compound; case; functional; remark; infrared intensity (per cell, field normal to the surface) [km/mol]
alpha-cristobalite SiO₂ (101) surface carrying 4.9 × 10¹⁴ single silanols/cm²; "band of the torsion of OH bonded to Si (mixed with the Si-O stretch of OH bonded to Hf and Si; bend of OH bonded to Hf; one mode per cell) at the reacting site after the step O-HfCl3* + H2O → O-HfCl2(OH)* + HCl (earlier: HfCl4 binds at O-H and loses Cl as HCl), 1.6 nm² surface cell"; rev-vdW-DF2; "not checked against measurements; the product may have lower forms"; 22
β-Si₃N₄(0001) covered with NH₂ (6.0 nm⁻²) and NH (6.0 nm⁻²); "band of the skeletal bend at CH bonded to two C and Hf (the lower in wavenumber of 2 such; 2 modes per cell) at the reacting site after the step N-H* + HfCp(NMe2)3 → N-Hf(C5H5)(NMe2)2* + HNMe2, 1.5 nm² surface cell"; PBEsol; "not checked against measurements; the product may have lower forms"; 2.3
clean Si(001)-2×1; band of the antisymmetric deformation of CH3 bonded to Si (2 modes per cell) at the reacting site after the step SiH3CH3(g) → SiH2CH3* + H* (at the two atoms of one dimer (bare Si and bare Si)), 2.4 nm² cell; PBEsol; "not checked against measurements; the product may have lower forms"; 3.9
Ge(100)-(2×1):H,OH (one of each per dimer, OH at the same end of every dimer in a row); "band of the rock of CH3 bonded to N (the higher in wavenumber of 2 such; 3 modes per cell) at the reacting site after the step O-H* + Hf(NEtMe)4 → O-Hf(NEtMe)3* + HNEtMe, 1.3 nm² surface cell"; PBEsol; "not checked against measurements; the product may have lower forms"; 7.7